Simulation summary

According to hybrid DFT (HSE06), Ca2Rh4Sn3Sb [C222] has a density of states within about 0.4 eV of the Fermi energy of 0.379 states/eV per atom. According to DFT (LDA), MoAgCl6 [R-3] has a density of states within about 0.4 eV of the Fermi energy of 0.573 states/eV per atom, a spin polarization around the Fermi energy of 49.24 % and a maximum spin magnetic moment on a single atom of 0.771 Bohr magnetons.